The reaction MoO2Cl2 → MoO2Cl* + Cl* at a full inhibitor layer of aniline (bound by aniline + OH* → C6H6N* + H2O; 3.3 per nm²) on hydroxylated (0001) face of hexagonal La$_{2}$O$_{3}$ at an areal OH density of 10.0 nm⁻² (1.20 nm² slab cell, gas phase at 10 Pa) was studied in transition-state theory on optB88-vdW//r2SCAN+rVV10 (remark: not checked against measurements; from a constrained structure, not a true saddle; other bonds change too; the constraint may raise the top; the product can fall back, so it assumes a further step that takes 1 s; the slab has a lower form; the surface has many forms, and lower ones may exist; with estimated vibrations), where its log10 of the net turnover frequency in s⁻¹ at 250 °C, neglecting competing reactions equals -2.5, its log10 of the net turnover frequency in s⁻¹ at 400 °C, neglecting competing reactions equals -4.7 and its log10 of the net turnover frequency in s⁻¹ at 550 °C, neglecting competing reactions equals -6.5.
The reaction MoF6 → MoF5* + F* on aminated (001) facet of monoclinic HfO$_{2}$ with bridge sites occupied by NH$_{2}$ at 3.8 groups/nm² and OH at 3.8 groups/nm² (1.06 nm² slab cell, gas phase at 10 Pa) was studied in transition-state theory on rev-vdW-DF2//r2SCAN+rVV10 (remark: this method missed its lab check on sticking probabilities; includes a surface proton's move; other bonds change too; the product can fall back, so it assumes a further step that takes 1 s; the slab has a lower form), where its log10 of the net turnover frequency in s⁻¹ at 150 °C, neglecting competing reactions equals 4.2, its log10 of the net turnover frequency in s⁻¹ at 250 °C, neglecting competing reactions equals 2.2, its log10 of the net turnover frequency in s⁻¹ at 350 °C, neglecting competing reactions equals -0.1 and its log10 of the net turnover frequency in s⁻¹ at 450 °C, neglecting competing reactions equals -1.7.
Within transition-state theory on optB88-vdW//r2SCAN+rVV10, the reaction RuCpEt(CO)2 → RuC7H5O2* + C2H5* (RuCpEt(CO)2 = dicarbonyl(cyclopentadienyl)(ethyl)ruthenium) on disordered RuO2 layer on Ru(0001), with 3.8 OH per nm² (a model of ruthenium's native oxide) (1.57 nm² cell, gas at 10 Pa) (remark: r2SCAN+rVV10 missed its lab check on sticking probabilities; its electronic state is in doubt; one patch of a glass that a learned potential made) is found to have a log10 of the net turnover frequency in s⁻¹ at 150 °C, neglecting competing reactions of -2.5, a log10 of the net turnover frequency in s⁻¹ at 250 °C, neglecting competing reactions of -2.0, a log10 of the net turnover frequency in s⁻¹ at 350 °C, neglecting competing reactions of -1.6 and a log10 of the net turnover frequency in s⁻¹ at 450 °C, neglecting competing reactions of -2.4.
The reaction Si(NCO)4 → SiC4N4O4(CH3)* (in which the surface's Si-C bond parts, with what it took from the surface in brackets) on methylated amorphous SiO$_{2}$ as a model for SiOCH, with 2.8 Si–CH$_{3}$ nm⁻² and 1.4 OH nm⁻² (1.45 nm² slab cell, gas phase at 10 Pa) was studied in transition-state theory on ωB97M-V//r2SCAN+rVV10 (remark: r2SCAN+rVV10 missed its lab check on sticking probabilities; one patch of a glass that a learned potential made; the slab may have a lower form; with estimated vibrations), where its log10 of the net turnover frequency in s⁻¹ at 150 °C, neglecting competing reactions equals -26.2, its log10 of the net turnover frequency in s⁻¹ at 250 °C, neglecting competing reactions equals -21.7, its log10 of the net turnover frequency in s⁻¹ at 350 °C, neglecting competing reactions equals -18.7 and its log10 of the net turnover frequency in s⁻¹ at 450 °C, neglecting competing reactions equals -16.5.